Computed values

| Crystal | Symmetry | System | Theory | Remark | Surface energy [J/m2] |
|---|---|---|---|---|---|
| Ruddlesden-Popper Sr2TiO4 | I4/mmm | (100) surface, 5.8 Å film | r²SCAN | - | 1.2 |
| (10-10)-oriented Co1 Fe1 Si1 surface | P-62m, No. 189 | thickness t = 20.3 Å | PET-OMat-S (machine-learned potential) | - | 2.4 |
| (110)-oriented Ag5 Ca1 La4 surface | P4/mmm, No. 123 | thickness t = 10.5 Å | PBEsol | - | 0.8 |
| CaTl2I4 | C2/m | (100) surface, 19.6 Å film | r²SCAN | doubtful: it includes the strain energy of another functional's geometry | 0.1 |
| (10-10)-oriented Ge1 Sb2 Zr6 surface | P-62m, No. 189 | thickness t = 6.5 Å | BEEF-vdW | doubtful: it includes the strain energy of another functional's geometry | 1.5 |
| ZrAuZn2 | F-43m | (110) surface, 9.1 Å film | PBEsol | - | 1.4 |
| (010)-oriented Cl4 Cs1 Cu2 Tl1 surface | I222, No. 23 | thickness t = 4.0 Å | PET-OMAD-S+D3(BJ) (machine-learned potential) | - | 0.3 |
| (110)-oriented full-Heusler TiRu<sub>2</sub>Ge surface | - | thickness t = 10.6 Å | WC | doubtful: it includes the strain energy of another functional's geometry | 2.4 |
| InAl2B2As5 | Cm | (010) surface, 7.5 Å film | HSE06 | - | 0.6 |
| (11-20)-oriented K1 S2 Ti1 surface | R3m, No. 160 | thickness t = 3.5 Å | TM | doubtful: it includes the strain energy of another functional's geometry | 0.4 |
| PdAuIn2 | P4/mmm | (110) surface, 9.4 Å film | LDA | doubtful: it includes the strain energy of another functional's geometry | 1.0 |
| rutile VO2 | P42/mnm | (101) surface, 9.5 Å film | MACE-MPA-0 (machine-learned potential) | - | 0.9 |
| (100)-oriented Cu1 S1 Sc1 Se1 surface | C2/m, No. 12 | thickness t = 12.4 Å | HSEsol | doubtful: it includes the strain energy of another functional's geometry | 0.4 |
| (101)-oriented Al1 Mn1 surface | P4/mmm, No. 123 | thickness t = 12.8 Å | r²SCAN | doubtful: it includes the strain energy of another functional's geometry | 1.7 |
| CeCuOTe | P4/nmm | (101) surface, 11.1 Å film | PBEsol | - | 0.6 |
| (001)-oriented Cu6 Ge1 Zn5 surface | P2/m, No. 10 | thickness t = 19.1 Å | PET-OMat-S (machine-learned potential) | - | 1.0 |
| (111)-oriented As1 Ni2 surface | Fm-3m, No. 225 | thickness t = 9.3 Å | MACE-MPA-0 (machine-learned potential) | - | 0.9 |
| (001)-oriented perovskite CaPbO<sub>3</sub> surface | - | thickness t = 11.3 Å | r²SCAN | - | 1.1 |
| (11-20)-oriented Al1 In1 Te2 surface | R3m, No. 160 | thickness t = 6.1 Å | r²SCAN | - | 0.2 |
| (100)-oriented In1 Ir2 Nb2 surface | P4/mbm, No. 127 | thickness t = 7.7 Å | r2SCAN+D3(BJ)+SOC | doubtful: it includes the strain energy of another functional's geometry | 2.7 |
| (110)-oriented Ba2 Ca1 O6 Ru1 surface | Fm-3m, No. 225 | thickness t = 5.9 Å | MACE-MPA-0 (machine-learned potential) | not the ground state | 0.9 |
| (10-11)-oriented Ca1 O3 Ti1 surface | R-3, No. 148 | thickness t = 17.4 Å | rigid-ion Morse (force field) | - | 1.4 |
| (110)-oriented wurtzite-derived Mg<sub>2</sub>SbN<sub>3</sub> surface | - | thickness t = 15.4 Å | PBEsol | - | 1.7 |
| (10-10)-oriented Ag1 W6 surface | R-3, No. 148 | thickness t = 3.4 Å | EAM (force field) | - | 2.3 |
| (001)-oriented Pd12 W1 surface | Im-3, No. 204 | thickness t = 3.7 Å | PBEsol | - | 2.0 |
| (11-20)-oriented Pd1 Te1 surface | R3m, No. 160 | thickness t = 22.1 Å | r2SCAN+rVV10 | doubtful: it includes the strain energy of another functional's geometry | 0.7 |
| (010)-oriented F5 In1 Ti1 surface | Imm2, No. 44 | thickness t = 4.5 Å | PBEsol | - | 0.1 |
| (10-11)-oriented O3 Sr1 Ti1 surface | R-3, No. 148 | thickness t = 4.4 Å | PBEsol | - | 0.7 |
| (001)-oriented Cu1 Te1 Y2 surface | Cmcm, No. 63 | thickness t = 8.7 Å | PET-OMat-S (machine-learned potential) | - | 0.9 |
| YHf4Co5 | P4/mmm | (101) surface, 9.2 Å film | HSE12s | doubtful: it includes the strain energy of another functional's geometry | 2.4 |
| (101)-oriented Ga1 Ru1 Sr1 surface | P4/nmm, No. 129 | thickness t = 11.3 Å | HSEsol | doubtful: it includes the strain energy of another functional's geometry | 1.2 |
| (101)-oriented Ni1 P1 Zr4 surface | P4/mcc, No. 124 | thickness t = 8.1 Å | PBEsol | - | 1.9 |